[the study of adsorption in HSE06+D4 (starting from r2SCAN's structures)] Ga2InN3 in Cmc21, (310) slab: adsorption energy ΔE_H calculated with HSE06+D4 = -1.39 eV